Calculated properties

[DFT-HSE06] BaAgNbSe4 [P21/m]: calculated band gap = 2.10 eV
[DFT-HSE06] Na3H2F [P-3m1, No. 164]: calculated band gap = 4.79 eV
[DFT-r2SCAN] LaZrAl4 [F-43m, No. 216]: calculated band gap = 0.00 eV
[DFT-HSE06] Mn2Nb3VO12 [Pc, No. 7]: calculated band gap = 2.12 eV
[DFT-HSE06] C9H7NO4Zn [C2/c, No. 15]: calculated band gap = 4.69 eV
[DFT-r2SCAN] FeSn2 [Fm-3m, No. 225]: calculated band gap = 0.00 eV
[DFT-HSE06] CsLiNpBr5 [P-1, No. 2]: calculated band gap = 3.52 eV
[DFT-HSE06] C3H5N9 [P-1]: calculated band gap = 4.53 eV
[DFT-r2SCAN] MgIrPdGa [Pmmm]: calculated band gap = 0.00 eV
[DFT-r2SCAN] YSc5 [R32, No. 155]: calculated band gap = 0.00 eV
[DFT-HSE06] CsTlUCl6 [P-31c, No. 163]: calculated band gap = 3.18 eV
[DFT-HSE06] CsPuO2(CO3) [P63/mmc]: calculated band gap = 4.53 eV
[r2SCAN+U] Pb3Cr2(PO4)4 [P21/c, No. 14]: calculated band gap = 3.37 eV
[DFT-HSE06] LiIn2AsSe2 [I-4m2, No. 119]: calculated band gap = 1.46 eV
[DFT-HSE06] V3SI3Br4 [Cm, No. 8]: calculated band gap = 1.41 eV
[DFT-HSE06] C7H4Ag3O5P [P21/c]: calculated band gap = 3.13 eV
[DFT-HSE06] Cs2KSb [P63/mmc, No. 194]: calculated band gap = 0.83 eV
[DFT-r2SCAN] YSc2ZnO [P4/mmm, No. 123]: calculated band gap = 0.00 eV
[DFT-HSE06] NaYMnWO6 [P21, No. 4]: calculated band gap = 3.45 eV
[DFT-r2SCAN] VGa12Al6 [R-3]: calculated band gap = 0.00 eV
[DFT-HSE06] Ba3Al4O9 [P-1]: calculated band gap = 5.42 eV
[DFT-HSE06] Cs2URu3O12 [R-3m, No. 166]: calculated band gap = 0.09 eV
[DFT-HSE06] ThRu3C [Pm-3m, No. 221]: calculated band gap = 0.00 eV
[r2SCAN+U] NaTiF4 [Pbcn, No. 60]: calculated band gap = 2.29 eV
[DFT-HSE06] NaIrH2Cl8 [C2/m, No. 12]: calculated band gap = 1.27 eV
[DFT-r2SCAN] ordered Mg0.75Zn0.25Ga [C2/m, No. 12]: calculated band gap = 0.00 eV
[DFT-HSE06] Cs2La2TeS3 [P3m1, No. 156]: calculated band gap = 2.13 eV
[DFT-r2SCAN] KCaIrH6 [F-43m, No. 216]: calculated band gap = 3.61 eV
[DFT-r2SCAN] LaY3Sc [C2/c, No. 15]: calculated band gap = 0.00 eV
[DFT-HSE06] BiPuCl6 [R-3]: calculated band gap = 3.28 eV
[DFT-HSE06] ordered Ca4Sb2.5P0.5 [I-4, No. 82]: calculated band gap = 0.00 eV
[DFT-r2SCAN] Ni3Zn5 [I4/mmm]: calculated band gap = 0.00 eV